When Be on Al's site next to Zn on Al's site in wurtzite AlN [P63mc] (charge -1, spin 1/2, about Cs symmetry, nucleus: N with 1 Be at 1.84 Å and 3 Al at 1.87 Å, 2.78 Å from the atom with the most spin) is calculated with DD-PBE0 on HSE06 geometries, the isotropic ¹⁴N hyperfine coupling a is 10.2 MHz, the axial ¹⁴N hyperfine coupling b (A∥ = a + 2b) is 4.68 MHz, the quadrupole coupling eQVzz/h of ¹⁴N is 0.72 MHz and the net spin on the atom (in its Voronoi cell) is 0.088 electrons.